First-principles data

When Ba2 Pd12 Sn7 (space group P-3) is calculated with DFT-r2SCAN, the per-atom electron population of the occupied Ba(5p) states is 5.9, the DOS-weighted average of E − E_F over occupied Ba 5p states is -13.35 eV, the per-atom electron population of the occupied Pd(4d) states is 9.4, the DOS-weighted average of E − E_F over occupied Pd 4d states is -3.04 eV, the per-atom electron population of the occupied Sn(5s) states is 1.5 and the DOS-weighted average of E − E_F over occupied Sn 5s states is -7.65 eV.

When Au1 Ga2 Ir2 (space group P4/mbm) is calculated with DFT-r2SCAN, the DOS at the Fermi level is 0.41 per eV per atom.